Simulation summary

formula, space group, system, method, result
ZrTi4Fe5(110), "P4/mmm, tetragonal", 4.2 Å thick, PBEsol, work function 4.1 eV
chalcopyrite CdSnP2, I-42d, "Au substituting for Cd, 1 in 8", r2SCAN, lattice parameter a 5.884 Å; cell length c 11.67 Å; average distance from the dopant site to its 4 nearest neighbors 2.450 Å; relative change in volume per atom -1.090 %